Simulation summary

r2SCAN predicts that LiMg2In2 (Immm) has an E_form of -0.2 eV per atom.

r2SCAN, of the electrons alone predicts that Ra2SrI6 (P-3m1) has a birefringence δ of 0.002 and a refractive index n of 1.879.